First-principles data

[Buckingham (force field)] rutile titanium dioxide (No. 136): E − E_anatase = -101.1 meV per atom